According to r2SCAN+rVV10, a-In10Si20Te70 (at.%) (remark: a learned potential made the glass) has a density of 4.951 g/cm³, a Young's modulus of 20.0 GPa, a mean coordination of 2.75, a mean bond length of 2.665 Å and a formation energy of -0.0589 eV/atom.

According to r2SCAN+rVV10, a-Si0.58Al0.15B0.14Sr0.13O0.69N0.69 (remark: a learned potential made the glass) has a density of 3.028 g/cm³, a Young's modulus of 122 GPa, a mean coordination of the cations of 4.30, a mean bond length of 1.918 Å and a formation energy of -2.02 eV/atom.

According to r²SCAN, Zr21.4Lu7.1Y3.9La3.2O64.3 glass (remark: a learned potential made the glass) has a static dielectric constant of 22.5.

At the r2SCAN+rVV10 level, a-(Ta2O5)0.274(ZrO2)0.548(TiO2)0.178 (remark: a learned potential made the glass) shows a density of 6.364 g/cm³, a Young's modulus of 110 GPa, a mean coordination of the cations of 6.00, a mean bond length of 2.040 Å and a formation energy of -3.32 eV/atom.

According to r2SCAN with HSE06's shift, a-(TiO2)0.88(PbO)0.12 (remark: a learned potential made the glass) has a theoretical Tauc gap of 3.87 eV and a refractive index at 633 nm of 2.399.

According to r²SCAN, a-As29Se71 (remark: a learned potential made the glass) has a static dielectric constant of 10.3.

According to r²SCAN, a-Ge44As24Se32 (remark: a learned potential made the glass) has a static dielectric constant of 16.8.

At the r2SCAN+rVV10 level, a-(HfO2)0.57(SiO2)0.313(Ta2O5)0.117 (remark: a learned potential made the glass) shows a density of 6.814 g/cm³, a Young's modulus of 98.9 GPa, a mean coordination of the cations of 5.37, a mean bond length of 1.964 Å and a formation energy of -3.31 eV/atom.

At the r2SCAN with HSE06's shift level, a-(Al2O3)0.409(HfO2)0.485(Ta2O5)0.106 (remark: a learned potential made the glass) shows a theoretical Tauc gap of 5.12 eV and a refractive index at 633 nm of 1.905.

At the r2SCAN with HSE06's shift level, a-Hf0.58Si0.3Sr0.12O0.882N0.665 (remark: a learned potential made the glass) shows a theoretical Tauc gap of 3.64 eV and a refractive index at 633 nm of 2.176.

According to r2SCAN+rVV10, a-Sb10Se60S30 (at.%) (remark: a learned potential made the glass) has a density of 3.811 g/cm³, a Young's modulus of 10.8 GPa, a mean bond length of 2.355 Å and a formation energy of 0.0466 eV/atom.

According to r2SCAN with HSE06's shift, a-(TiO2)0.802(Ta2O5)0.099(SiO2)0.099 (remark: a learned potential made the glass) has a theoretical Tauc gap of 4.14 eV and a refractive index at 633 nm of 2.253.

According to HSE, amorphous Al56Si38Ti6 oxynitride with 32% N (remark: a learned potential made the glass) has a theoretical gap with tail states of 3.56 eV.

At the r²SCAN level, a-Co71Zr7B22 (remark: a learned potential made the glass) shows a density of 8.093 g/cm³, a mean coordination of 12.0, a mean bond length of 2.444 Å and a formation energy of -0.0569 eV/atom.

According to r2SCAN with HSE06's shift, a-(In2O3)0.65(Al2O3)0.35 (remark: a learned potential made the glass) has a refractive index at 633 nm of 1.974.

At the HSE level, a-(MgO)0.5(SiO2)0.36(SrO)0.14 (remark: a learned potential made the glass) shows a theoretical gap with tail states of 5.39 eV.

At the a learned potential level, amorphous As24Ge11.5Sb10Te54.5 shows a density of 5.431 g/cm³, a number density of 30.27 atoms/nm³ and a mean coordination of 2.761.

According to r²SCAN, a-W76P24 (remark: a learned potential made the glass) has a density of 15.89 g/cm³, a mean coordination of 11.8, a mean bond length of 2.793 Å and a formation energy of 0.129 eV/atom.

According to r2SCAN+rVV10, a-(HfO2)0.63(Ta2O5)0.185(Y2O3)0.11(La2O3)0.075 (remark: a learned potential made the glass) has a density of 8.074 g/cm³, a Young's modulus of 117 GPa, a mean coordination of the cations of 6.38, a mean bond length of 2.158 Å and a formation energy of -3.57 eV/atom.

According to r²SCAN, a-(TiO2)0.48(ZrO2)0.402(Nb2O5)0.117 (remark: a learned potential made the glass) has a static dielectric constant of 26.9.

At the r2SCAN+rVV10 level, a-(SiO2)0.671(Al2O3)0.19(La2O3)0.076(TiO2)0.063 (remark: a learned potential made the glass) shows a density of 3.103 g/cm³, a Young's modulus of 79.3 GPa, a mean coordination of the cations of 4.44, a mean bond length of 1.850 Å and a formation energy of -3.15 eV/atom.

At the r2SCAN with HSE06's shift level, a-(In2O3)0.574(Ga2O3)0.165(MgO)0.139(ZnO)0.122 (remark: a learned potential made the glass) shows a refractive index at 633 nm of 2.068.

At the r2SCAN with HSE06's shift level, a-(SnO2)0.6(HfO2)0.289(Ga2O3)0.111 (remark: a learned potential made the glass) shows a refractive index at 633 nm of 2.031.

According to r2SCAN+rVV10, a-(In2O3)0.652(SnO2)0.261(Ga2O3)0.087 (remark: a learned potential made the glass) has a density of 6.776 g/cm³, a Young's modulus of 117 GPa, a mean coordination of the cations of 5.59, a mean bond length of 2.123 Å and a formation energy of -1.81 eV/atom.